{"formula": "Sr2CaP4", "sg": "Fdd2", "xc": "r2SCAN+rVV10 shifted to the HSE06 gap", "n_∞": 2.95, "high-frequency dielectric constant": 8.69, "index of refraction n for 589 nm light": 3.46, "double refraction at long wavelengths": 0.301, "birefringence at a wavelength of 589 nm": 0.955, "E_onset (direct absorption, α = 1/μm) [eV]": 1.78}
{"formula": "CsK2Ca2Cl7", "sg": "I4/mmm", "xc": "r2SCAN+rVV10 shifted to the HSE06 gap", "n_∞": 1.61, "high-frequency dielectric constant": 2.59, "index of refraction n for 589 nm light": 1.63, "double refraction at long wavelengths": 0.004, "birefringence at a wavelength of 589 nm": 0.004, "constringence": 46}
{"formula": "Li2MgUS4", "sg": "P2/m", "xc": "r2SCAN shifted to the HSE06 gap", "n_∞": 2.32, "high-frequency dielectric constant": 5.38, "index of refraction n for 589 nm light": 2.49, "double refraction at long wavelengths": 0.233, "birefringence at a wavelength of 589 nm": 0.442, "E_onset (direct absorption, α = 1/μm) [eV]": 2.47}
{"formula": "NaAmMo2O8", "sg": "I-4", "xc": "r2SCAN shifted to the HSE06 gap", "n_∞": 2.03, "high-frequency dielectric constant": 4.13, "index of refraction n for 589 nm light": 2.07, "double refraction at long wavelengths": 0.055, "birefringence at a wavelength of 589 nm": 0.061, "constringence": 32}
{"formula": "SnTe2", "sg": "I-42d", "xc": "r2SCAN+rVV10 shifted to the HSE06 gap", "n_∞": 3.21, "high-frequency dielectric constant": 10.3, "index of refraction n for 589 nm light": 4.07, "double refraction at long wavelengths": 0.021, "birefringence at a wavelength of 589 nm": 1.379, "E_onset (direct absorption, α = 1/μm) [eV]": 1.65}
{"formula": "CeCrTiO6", "sg": "P42nm", "xc": "r2SCAN+U shifted to the HSE06 gap", "n_∞": 2.61, "high-frequency dielectric constant": 6.84, "index of refraction n for 589 nm light": 3.09, "double refraction at long wavelengths": 0.196, "birefringence at a wavelength of 589 nm": 0.772, "E_onset (direct absorption, α = 1/μm) [eV]": 1.80}
{"formula": "SrCa2Se3", "sg": "Immm", "xc": "r2SCAN+rVV10 shifted to the HSE06 gap", "n_∞": 2.22, "high-frequency dielectric constant": 4.93, "index of refraction n for 589 nm light": 2.33, "double refraction at long wavelengths": 0.002, "birefringence at a wavelength of 589 nm": 0.003, "constringence": 16}
{"formula": "Ag2CoCl4", "sg": "I-42m", "xc": "r2SCAN+U+rVV10 shifted to the HSE06 gap", "n_∞": 1.86, "high-frequency dielectric constant": 3.47, "index of refraction n for 589 nm light": 1.90, "double refraction at long wavelengths": 0.104, "birefringence at a wavelength of 589 nm": 0.115, "constringence": 27}
{"formula": "KC4N3", "sg": "P-1", "xc": "r2SCAN shifted to the HSE06 gap", "n_∞": 1.63, "high-frequency dielectric constant": 2.67, "index of refraction n for 589 nm light": 1.66, "double refraction at long wavelengths": 0.362, "birefringence at a wavelength of 589 nm": 0.395, "constringence": 29}
{"formula": "NaNb10O18", "sg": "P21/c", "xc": "r2SCAN shifted to the HSE06 gap", "n_∞": 3.23, "high-frequency dielectric constant": 10.4, "index of refraction n for 589 nm light": 3.33, "double refraction at long wavelengths": 0.437, "birefringence at a wavelength of 589 nm": 0.409, "E_onset (direct absorption, α = 1/μm) [eV]": 1.17}
{"formula": "NaGaSiF6", "sg": "P312", "xc": "r2SCAN shifted to the HSE06 gap", "n_∞": 1.47, "high-frequency dielectric constant": 2.16, "index of refraction n for 589 nm light": 1.49, "double refraction at long wavelengths": 0.003, "birefringence at a wavelength of 589 nm": 0.004, "constringence": 37}
{"formula": "Na2MgThS4", "sg": "P2/m", "xc": "r2SCAN shifted to the HSE06 gap", "n_∞": 2.21, "high-frequency dielectric constant": 4.87, "index of refraction n for 589 nm light": 2.31, "double refraction at long wavelengths": 0.111, "birefringence at a wavelength of 589 nm": 0.133, "constringence": 16}
{"formula": "Na2S5", "sg": "Pnma", "xc": "r2SCAN shifted to the HSE06 gap", "n_∞": 2.09, "high-frequency dielectric constant": 4.36, "index of refraction n for 589 nm light": 2.20, "double refraction at long wavelengths": 0.263, "birefringence at a wavelength of 589 nm": 0.342, "constringence": 11}
{"formula": "Mg2Am3Sb3O14", "sg": "R-3m", "xc": "r2SCAN shifted to the HSE06 gap", "n_∞": 2.01, "high-frequency dielectric constant": 4.04, "index of refraction n for 589 nm light": 2.12, "double refraction at long wavelengths": 0.057, "birefringence at a wavelength of 589 nm": 0.133, "E_onset (direct absorption, α = 1/μm) [eV]": 2.40}
{"formula": "Rb2NaGeBr5", "sg": "Cmc21", "xc": "r2SCAN+rVV10 shifted to the HSE06 gap", "n_∞": 1.89, "high-frequency dielectric constant": 3.56, "index of refraction n for 589 nm light": 1.96, "double refraction at long wavelengths": 0.047, "birefringence at a wavelength of 589 nm": 0.079, "constringence": 14}
{"formula": "Tl2VI4Cl2", "sg": "C2/m", "xc": "r2SCAN+U+rVV10 shifted to the HSE06 gap", "n_∞": 2.67, "high-frequency dielectric constant": 7.12, "index of refraction n for 589 nm light": 2.33, "double refraction at long wavelengths": 0.230, "birefringence at a wavelength of 589 nm": 0.217, "E_onset (direct absorption, α = 1/μm) [eV]": 1.34}
{"formula": "Cs2AgNbO4", "sg": "I-4", "xc": "r2SCAN shifted to the HSE06 gap", "n_∞": 1.83, "high-frequency dielectric constant": 3.36, "index of refraction n for 589 nm light": 1.87, "double refraction at long wavelengths": 0.016, "birefringence at a wavelength of 589 nm": 0.018, "constringence": 36}
{"formula": "Rb2Cd2Po2S", "sg": "C2/m", "xc": "r2SCAN shifted to the HSE06 gap with spin–orbit coupling", "n_∞": 2.59, "high-frequency dielectric constant": 6.73, "index of refraction n for 589 nm light": 2.91, "double refraction at long wavelengths": 0.252, "birefringence at a wavelength of 589 nm": 0.416, "E_onset (direct absorption, α = 1/μm) [eV]": 1.29}
{"formula": "C12H10N2O3", "sg": "P-1", "xc": "r2SCAN+rVV10 shifted to the HSE06 gap", "n_∞": 1.85, "high-frequency dielectric constant": 3.41, "index of refraction n for 589 nm light": 1.92, "double refraction at long wavelengths": 0.317, "birefringence at a wavelength of 589 nm": 0.365, "constringence": 13}
{"formula": "C10H11N3O3", "sg": "P-1", "xc": "r2SCAN+rVV10 shifted to the HSE06 gap", "n_∞": 1.81, "high-frequency dielectric constant": 3.29, "index of refraction n for 589 nm light": 1.90, "double refraction at long wavelengths": 0.524, "birefringence at a wavelength of 589 nm": 0.665, "constringence": 11}
{"formula": "CsBiCdBr6", "sg": "P312", "xc": "r2SCAN+rVV10 shifted to the HSE06 gap", "n_∞": 1.91, "high-frequency dielectric constant": 3.66, "index of refraction n for 589 nm light": 1.99, "double refraction at long wavelengths": 0.023, "birefringence at a wavelength of 589 nm": 0.031, "constringence": 17}
{"formula": "SrCaGa4O8", "sg": "Imm2", "xc": "r2SCAN shifted to the HSE06 gap", "n_∞": 1.76, "high-frequency dielectric constant": 3.11, "index of refraction n for 589 nm light": 1.79, "double refraction at long wavelengths": 0.040, "birefringence at a wavelength of 589 nm": 0.043, "constringence": 41}
{"formula": "Al5As3S3", "sg": "Pmm2", "xc": "r2SCAN shifted to the HSE06 gap", "n_∞": 2.49, "high-frequency dielectric constant": 6.18, "index of refraction n for 589 nm light": 2.64, "double refraction at long wavelengths": 0.017, "birefringence at a wavelength of 589 nm": 0.026, "E_onset (direct absorption, α = 1/μm) [eV]": 3.29}
{"formula": "Rb2TiCl2F4", "sg": "C2/m", "xc": "r2SCAN shifted to the HSE06 gap", "n_∞": 1.62, "high-frequency dielectric constant": 2.62, "index of refraction n for 589 nm light": 1.65, "double refraction at long wavelengths": 0.109, "birefringence at a wavelength of 589 nm": 0.130, "constringence": 33}
{"formula": "Mg(H2PO4)2·4H2O", "sg": "P-1", "xc": "r2SCAN+rVV10 shifted to the HSE06 gap", "n_∞": 1.51, "high-frequency dielectric constant": 2.28, "index of refraction n for 589 nm light": 1.52, "double refraction at long wavelengths": 0.032, "birefringence at a wavelength of 589 nm": 0.033, "constringence": 92}
{"formula": "Y3In3HfSe8", "sg": "R-3m", "xc": "r2SCAN+rVV10 shifted to the HSE06 gap", "n_∞": 2.89, "high-frequency dielectric constant": 8.37, "index of refraction n for 589 nm light": 3.43, "double refraction at long wavelengths": 0.226, "birefringence at a wavelength of 589 nm": 0.595, "E_onset (direct absorption, α = 1/μm) [eV]": 1.80}
{"formula": "Cr3SBr4Cl3", "sg": "P3m1", "xc": "r2SCAN+U+rVV10 shifted to the HSE06 gap", "n_∞": 2.22, "high-frequency dielectric constant": 4.91, "index of refraction n for 589 nm light": 2.37, "double refraction at long wavelengths": 0.131, "birefringence at a wavelength of 589 nm": 0.176, "constringence": 8.3}
{"formula": "Ti2Pd2InBi", "sg": "I-42d", "xc": "r2SCAN shifted to the HSE06 gap", "n_∞": 4.89, "high-frequency dielectric constant": 23.9, "index of refraction n for 589 nm light": 4.41, "double refraction at long wavelengths": 0.023, "birefringence at a wavelength of 589 nm": 0.051, "E_onset (direct absorption, α = 1/μm) [eV]": 0.97}
{"formula": "Co3V(PO4)4", "sg": "Pm", "xc": "r2SCAN+U shifted to the HSE06 gap", "n_∞": 2.07, "high-frequency dielectric constant": 4.29, "index of refraction n for 589 nm light": 2.24, "double refraction at long wavelengths": 0.299, "birefringence at a wavelength of 589 nm": 0.178, "E_onset (direct absorption, α = 1/μm) [eV]": 1.63}
{"formula": "CsRb3Mg2Pb2", "sg": "Pm", "xc": "r2SCAN shifted to the HSE06 gap", "n_∞": 3.51, "high-frequency dielectric constant": 12.3, "index of refraction n for 589 nm light": 2.52, "double refraction at long wavelengths": 0.670, "birefringence at a wavelength of 589 nm": 1.008, "E_onset (direct absorption, α = 1/μm) [eV]": 0.66}
{"formula": "RbK2Rh3F12", "sg": "R-3m", "xc": "r2SCAN shifted to the HSE06 gap", "n_∞": 1.66, "high-frequency dielectric constant": 2.76, "index of refraction n for 589 nm light": 1.71, "double refraction at long wavelengths": 0.060, "birefringence at a wavelength of 589 nm": 0.100, "constringence": 16}
{"formula": "SrCdBiF", "sg": "P4/nmm", "xc": "r2SCAN+rVV10 shifted to the HSE06 gap", "n_∞": 3.25, "high-frequency dielectric constant": 10.6, "index of refraction n for 589 nm light": 4.24, "double refraction at long wavelengths": 0.288, "birefringence at a wavelength of 589 nm": 0.933, "E_onset (direct absorption, α = 1/μm) [eV]": 1.08}